Calculated properties

Calculations on vanadium (V, which isn't a vacancy) on Si's site in 3C-SiC (space group F-43m) (3C polytype, charge -1, spin 1, about Td symmetry, nucleus: V with 4 C at 2.02 Å, part of the defect and with the most spin) with HSE (remark: transition-metal guests' couplings missed their lab check; the orbital term is left out, and may be large) yield a ⁵¹V HFC tensor eigenvalue with the smallest absolute value of -68.7 MHz, a principal ⁵¹V hyperfine coupling constant of intermediate magnitude of -68.7 MHz, a ⁵¹V principal hyperfine parameter A_ii of greatest magnitude of -68.7 MHz and a core-electron contribution to the ⁵¹V Fermi contact coupling of -231 MHz.